Calculated properties

compound & space group & system & measured & functional & calculated band gap [eV] \\
\hline
Li2O & Fm-3m & - & band gap = 8.0 eV (single crystal) & r2SCAN+D3(BJ) & 5.78 \\
Cd2Si2AsP3 & C2 & - & - & DD-r2SCANH & 2.00 \\
SnV₄B₂Se & P6̄m2 & at the lattice parameters of V₄SnC₂Se & - & HSE & 0.00 \\
AlInSi2S6 & Cm & -1.2% uniaxial strain along [100] & - & LDA & 1.03 \\
AsSBr & P63mc & - & AsSBr (phase not stated): band gap = 2.5 eV (temperature dependence of conductivity) & HSE06+D3(BJ) & 1.98 \\
HfMgSiO₅ & Cc & - & - & HSE & 6.17 \\
In₃ScS₆ & R3 & - & - & M08-SO & 4.32 \\
SmOsGe3 & I4mm & - & - & HSE & 0.00 \\